Simulation summary

[transition-state theory on r2SCAN+rVV10] low-density amorphous form of SiO₂, one H2O molecule, at one supercell's bottleneck, ringed by 9 Si and 9 O atoms and centred 2.33 Å from the nearest atom of the empty host, with a closest H–O contact of 1.86 Å (remark: not checked against measurements; the glass is a bond-switching model; may hold only below about 10^5 Pa; uncertain by an order of magnitude or more; a real film may be far more permeable): log_10 of the 25 °C dilute-gas permeability through that cell, expressed in mol s⁻¹ m⁻¹ Pa⁻¹ = -16.1